Simulation summary

BaPdGa [#198] by r2SCAN meta-GGA → NN Pd–Ga separation 2.48 Å, NN Ba–Pd separation 3.11 Å
ZnICl [#65] by r²SCAN+rVV10 → NN Zn–Cl separation 2.30 Å, NN Zn–I separation 2.59 Å